Simulation summary

Formula; Symmetry; Case; Theory; Remark; Result
rosiaite-type SrSb2O6; -; (11-20) facet, 8.0 Å film; PBE; -; "mean nearest-neighbor separation 2.023 Å; slab thickness between the outermost nuclei 7.402 Å; minimum interatomic distance 1.867 Å"
Zr3RuW2Si3; -; (010)-oriented slab, about 12 Å thick ({10-10} on the underlying hexagonal axes), with Ti for the outermost Si; PBE; -; "mean nearest-neighbor separation 2.583 Å; thickness d from the bottommost to the topmost atom 11.12 Å; distance from a substituent to the closest unsubstituted atom of the slab 2.492 Å"
Au3CuSn4; C2/m; (100) surface, 5.4 Å film; PBEsol; -; "mean nearest-neighbor separation 2.658 Å; slab thickness between the outermost nuclei 5.106 Å; minimum interatomic distance 2.554 Å"
Ga2Se2Te; R-3m; 2D form, 2 layers; rev-vdW-DF2; -; "mean nearest-neighbor separation 2.613 Å; thickness d from the bottommost to the topmost atom 16.09 Å; mean interlayer distance 9.525 Å"
LiCuS; P6_3/mmc; (11-20) facet, 5.8 Å film; r2SCAN; -; "mean nearest-neighbor separation 2.253 Å; slab thickness between the outermost nuclei 4.363 Å; minimum interatomic distance 2.145 Å"
Cd5HgSe3Te3; Cm; (010) facet, 6.7 Å film; PBEsol; -; "mean nearest-neighbor separation 2.638 Å; slab thickness between the outermost nuclei 4.984 Å; minimum interatomic distance 2.576 Å"
orthorhombic CrVO4; Cmcm; (110) surface, 13.8 Å film; PBEsol; -; "mean nearest-neighbor separation 1.736 Å; slab thickness between the outermost nuclei 12.09 Å; minimum interatomic distance 1.664 Å"
K2O; P-3; (0001) facet, 4.5 Å film; PBE; -; "mean nearest-neighbor separation 2.630 Å; slab thickness between the outermost nuclei 2.372 Å; minimum interatomic distance 2.630 Å"
ZnTe; F-43m; (110) surface, 19.7 Å film; PBE; -; "mean nearest-neighbor separation 2.645 Å; slab thickness between the outermost nuclei 17.84 Å; minimum interatomic distance 2.608 Å"
SrPd2As2; I4/mmm; (100) surface, 4.4 Å film; PBE; -; "mean nearest-neighbor separation 2.594 Å; slab thickness between the outermost nuclei 2.526 Å; minimum interatomic distance 2.492 Å"
In3GaAs4; Cm; (010) surface, 10.6 Å film; PBEsol; -; "mean nearest-neighbor separation 2.535 Å; slab thickness between the outermost nuclei 9.120 Å; minimum interatomic distance 2.429 Å"
MnTe; P6_3/mmc; (11-20) facet, 4.2 Å film; PBE; not the ground state; "mean nearest-neighbor separation 2.763 Å; slab thickness between the outermost nuclei 2.947 Å; minimum interatomic distance 2.763 Å"
α-LiGaO2; -; (11-20) facet, 4.4 Å film; PBEsol; -; "mean nearest-neighbor separation 1.895 Å; slab thickness between the outermost nuclei 2.899 Å; minimum interatomic distance 1.809 Å"
InAlN2; P3m1; (11-20) surface, 8.3 Å film; PBEsol; -; "mean nearest-neighbor separation 1.947 Å; slab thickness between the outermost nuclei 7.290 Å; minimum interatomic distance 1.779 Å"
Hf2NbN3; Immm; (001) facet, 14.2 Å film; PBEsol; -; "mean nearest-neighbor separation 2.185 Å; slab thickness between the outermost nuclei 12.57 Å; minimum interatomic distance 2.129 Å"
IrCoAl2; P4/mmm; (110) facet, 6.2 Å film; PBEsol; -; "mean nearest-neighbor separation 2.470 Å; slab thickness between the outermost nuclei 4.285 Å; minimum interatomic distance 2.389 Å"